Calculated properties

Task: estimate the r2SCAN result for Mg₄BC (P3m1).
Answer: elastic-constant Debye temperature TD 618.8 K

Q: What does PBEsol give for VGeO₄ (I4₁md)?
A: The elastic-constant Debye temperature TD is 725.2 K.

Q: What does WC give for CaHgI2 (R-3m) (remark: doubtful: it relaxed to a cell whose proportions differ from the given one's by over 8%)?
A: The elastic-constant Debye temperature TD is 108.6 K.

Task: estimate the MACE-MPA-0 (machine-learned potential) result for BaMgGe (Pnma).
Answer: elastic-constant Debye temperature TD 216.9 K

Task: estimate the PET-OMat-S (machine-learned potential) result for Al₅As₂Sb₃ (Cm).
Answer: elastic-constant Debye temperature TD 313.2 K

Q: What does PBEsol give for La2Rh2In3 (C2/m)?
A: The elastic-constant Debye temperature TD is 215.3 K.

Task: estimate the PET-OMat-S (machine-learned potential) result for Ga₂AlPAs₂ (Imm2).
Answer: elastic-constant Debye temperature TD 364.1 K

Task: estimate the PBEsol result for Sc₂GeO₅ (I4₁/amd).
Answer: elastic-constant Debye temperature TD 632.7 K

Task: estimate the PBEsol result for MgHgZnS₃ (Imm2).
Answer: elastic-constant Debye temperature TD 247.2 K and orientationally averaged effective hole mass (harmonic average) 0.361 m_0

Task: estimate the MACE-MPA-0 (machine-learned potential) result for Ti₂Ta₂Co₄Al₅Ni₃ (Cm).
Answer: elastic-constant Debye temperature TD 318.4 K

Task: estimate the PBEsol result for MgV₅Ru₆ (Immm).
Answer: elastic-constant Debye temperature TD 481.4 K

Task: estimate the PBEsol result for Sr₃NiAu (C2/m).
Answer: elastic-constant Debye temperature TD 151.6 K

Task: estimate the r2SCAN result for BeCd₂HgTe₄ (I4̄2m).
Answer: elastic-constant Debye temperature TD 181.6 K

Q: What does SevenNet-0 (machine-learned potential) give for MgZr₃Ir₂NiGa₂ (Amm2)?
A: The elastic-constant Debye temperature TD is 197.7 K.

Task: estimate the PET-OMat-S (machine-learned potential) result for BaSr₃Bi₂S (I4mm).
Answer: elastic-constant Debye temperature TD 168.3 K

Q: What does PET-OMAD-S (machine-learned potential) give for Li₂AgPSe₄ (I4̄2m)?
A: The elastic-constant Debye temperature TD is 188.6 K.

Q: What does PBEsol give for HgZnSeTe (Pmn21)?
A: The elastic-constant Debye temperature TD is 181.0 K.

Q: What does PBEsol give for K2O6ICl (Pm)?
A: The elastic-constant Debye temperature TD is 229.5 K.

Task: estimate the r2SCAN result for Pt₅In₃ (Pbam).
Answer: elastic-constant Debye temperature TD 215.8 K

Task: estimate the PBEsol result for NbRuRhAl (P4mm).
Answer: elastic-constant Debye temperature TD 432.0 K

Q: What does PET-OMat-S (machine-learned potential) give for BeHg3S4 (Amm2)?
A: The elastic-constant Debye temperature TD is 196.9 K.

Q: What does HSE06 give for VMoGe4 (Cmme)?
A: The elastic-constant Debye temperature TD is 538.8 K.

Task: estimate the PBEsol result for TlCdSbBr₆ (P312).
Answer: elastic-constant Debye temperature TD 107.4 K

Q: What does PBEsol give for LaBrI₂ (P2₁/m)?
A: The elastic-constant Debye temperature TD is 162.4 K.

Task: estimate the PBEsol result for Sr₂ZrSnO₆ (P2₁/c).
Answer: elastic-constant Debye temperature TD 525.1 K

Q: What does PBEsol give for Au₃Ag₈ (C2/m)?
A: The elastic-constant Debye temperature TD is 216.3 K.

Q: What does r2SCAN give for BaSrPdAg (C2)?
A: The elastic-constant Debye temperature TD is 171.5 K.

Q: What does PBEsol give for BeCdSe₂ (Pmn2₁)?
A: The elastic-constant Debye temperature TD is 271.3 K.

Task: estimate the PBEsol result for AgNi₂GaF₈ (Cmmm).
Answer: elastic-constant Debye temperature TD 328.0 K

Task: estimate the PBEsol result for Zr₄SiC₂ (Cmcm).
Answer: elastic-constant Debye temperature TD 527.9 K

Q: What does PBEsol give for ScGe₂ (P2₁/m)?
A: The elastic-constant Debye temperature TD is 420.5 K.

Task: estimate the PBEsol result for MgLa2Y (I-4m2).
Answer: elastic-constant Debye temperature TD 197.7 K